First-principles data

We ran GAM on monoclinic calcium manganese rhenium oxide (CaMnReO8) in Cm (remark: doubtful: it includes the strain energy of another functional's geometry) and found that its energy of mixing from CaMn2O8 and CaRe2O8 in the P-3m1 structure is -0.031 meV/atom. We ran GGA-PBEsol on monoclinic calcium manganese rhenium oxide (Ca2MnRe3O16) in Cm (remark: doubtful: it includes the strain energy of another functional's geometry) and found that its energy of mixing from CaMn2O8 and CaRe2O8 in the P-3m1 structure is 0.547 meV/atom.